Simulation summary

1. Cu$_3$V$_2$O$_8$ [P$\bar{1}$, triclinic], temperature: 800: PET-OMat mean linear thermal expansion from 300 K to 800 K in dynamics under a universal potential 83.4 10⁻⁶/K
2. K$_2$Zr(BO$_3$)$_2$ [R$\bar{3}$m, rhombohedral]: r²SCAN+rVV10 density 3.44 g/cm³, energy above competing phases -35 meV/atom, cohesive energy 6.30 eV/atom